| Crystal | Case | Theory | Remark | Zinc-67 quadrupolar coupling C_Q [MHz] |
|---|---|---|---|---|
| amorphous InGaZnO4 of low density (5.53 g/cm³) | Zn atom (bonded to 3 O; to 4 O without the defect; 3.30 Å from the defect) at interstitial H (charge -1; as H on metal; nearest metals Ga at 1.7 Å, Zn at 1.8 Å, Zn at 2.1 Å, Zn at 3.3 Å and Ga at 3.7 Å) | LAK on r²SCAN geometries | such values missed their lab check; a learned potential made the glass; usually not the lowest form at this charge; includes a lasting rearrangement of the glass | 52.1 |
| a-In–Ga–Zn–O with cation ratio In:Ga:Zn = 1:1:2 | Zn atom (bonded to 4 O; to 3 O without the defect; 3.86 Å from the defect) at an O vacancy holding two H (charge 0; as two H on metals; the missing O was bonded to 1 In, 1 Ga and 2 Zn; nearest metals In at 1.9 Å, Zn at 2.4 Å, Zn at 2.4 Å, Ga at 2.7 Å and Zn at 3.4 Å) | HSE06 on r²SCAN geometries | such values missed their lab check; a learned potential made the glass; includes a lasting rearrangement of the glass | 21.1 |
| amorphous GaZnO_x (Ga/Zn = 1/5) | Zn atom (bonded to 3 O; to 4 O without the defect; 2.32 Å from the defect) at an O vacancy (charge +2; the missing O was bonded to 4 Zn; nearest metals Zn at 2.1 Å, Zn at 2.3 Å, Zn at 2.3 Å, Zn at 2.4 Å and Zn at 2.9 Å) | LAK on r²SCAN geometries | such values missed their lab check; a learned potential made the glass | 55.7 |
| amorphous GaZnO_x (Ga/Zn = 1/1) | Zn atom (bonded to 3 O and 1 H; to 4 O without the defect; 1.83 Å from the defect) at an O vacancy holding two H (charge 0; as two H on metals; the missing O was bonded to 2 Ga and 2 Zn; nearest metals Ga at 1.9 Å, Zn at 2.3 Å, Zn at 2.7 Å, Zn at 3.0 Å and Ga at 3.0 Å) | LAK on r²SCAN geometries | such values missed their lab check; a learned potential made the glass | 25.2 |